Simulation summary

1. RbCuO2 in Cmcm: DFT (PBE) density 3.67 g/cm³, energy above competing phases -133 meV/atom, cohesive energy 3.64 eV/atom
2. orthorhombic NbW3B2 in Fmm2: DFT (r2SCAN) density 14.65 g/cm³, energy above competing phases 79 meV/atom, cohesive energy 7.46 eV/atom, states at Fermi level 0.47 per eV per atom